formula & symmetry & system & functional & remark & substitution energy E_sub [eV] \\
\hline
H3Sn2PCO3Cl2 & P-1, no. 2 & Si substitutional on P (Si_P), 1 in 4 & rVV10 & - & 0.85 \\
BiLaTe & P4/nmm, no. 129 & P substitutional on Te (P_Te), 1 in 8 & MS2 & doubtful: it includes the strain energy of another functional's geometry & 1.69 \\